DFT results

At the r2SCAN level, LuScTiCo3 in C2/m (remark: doubtful) shows an enthalpy of formation of -0.31 eV atom⁻¹.
According to AM05, Mg3Ir2Ag in P4/mmm has an enthalpy of formation of -0.21 eV atom⁻¹.
According to HSE06, LiPd5As in P4/mmm (remark: without LO-TO splitting) has a highest-frequency Γ mode without LO–TO splitting of 311 cm⁻¹.
According to HSE06, CaMgH2N2 in Pnnm has a maximum zone-centre vibrational frequency of the computational cell of 3347 cm⁻¹.